First-principles data

Compound & Case & Method & Remark & Result \\
\hline
surface reaction Si2H6(ads) → 2 SiH3(ads) on Si-terminated NiSi2(111) with 7.8 CO per nm² coadsorbed & simulation cell of 1.15 nm² in the surface plane & optB88-vdW//rev-vdW-DF2 & the same calculation in rev-vdW-DF2 missed its lab check on clean surfaces' barriers; the layer has a lower arrangement that the search missed; counts from the reactant's rearranged layer; the top may be too high, as its layer is in a higher form than the reactant's; the layer is metastable & transition-state energy relative to the gas-phase reactant 0.79 eV; ΔE_TS relative to the clean surface (gas-phase reference for both) 0.31 eV \\
reaction Ru(EtCp)2* → Ru(cyclo[C(CHCH3)CHCHCHCH])(EtCp)* + H* on Ru(0001) precovered with 7.5 CO per nm² & simulation cell of 1.59 nm² in the surface plane & rev-vdW-DF2 & this method missed its lab check on clean surfaces' barriers; any barrier to entering the layer is left out & transition-state energy relative to the gas-phase reactant -1.45 eV \\